transition-state theory on r²SCAN+rVV10 run on bare Mo(110) surface, reaction [O]* + MoCp2H2 → H* + [O]MoH(C5H5)2 (MoCp2H2 = bis(cyclopentadienyl)dihydridomolybdenum) at a full inhibitor layer of acetic acid (bound by AcOH → C2H3O* + O* + ½ H2; 3.9 per nm²), less one molecule per cell,, 1.54 nm² supercell, gas pressure 10 Pa (remark: not checked against measurements; a spectator ligand has slipped on or left its metal; from a constrained structure, not a true saddle; with estimated vibrations) finished: log₁₀ of the Arrhenius prefactor for the surface reaction starting from the adsorbed state, in s⁻¹, at 250 °C = 13.1, log10 k_fwd (k_fwd in s⁻¹, adsorbed reactant) at 250 °C = 9.6
transition-state theory on r²SCAN+rVV10 run on OH-terminated amorphous Ta2O5 (4.7 OH nm⁻²), reaction HfCpCl3 → Hf(C5H5)Cl2* + Cl* (HfCpCl3 = trichloro(cyclopentadienyl)hafnium), 1.27 nm² supercell, gas pressure 10 Pa (remark: this method missed its lab check on sticking probabilities; includes a surface proton's move; one patch of a glass that a learned potential made; the saddle may be that of another motion; the slab has a lower form) finished: log₁₀ of the Arrhenius prefactor for the surface reaction starting from the adsorbed state, in s⁻¹, at 250 °C = 12.4, log10 k_fwd (k_fwd in s⁻¹, adsorbed reactant) at 250 °C = 2.9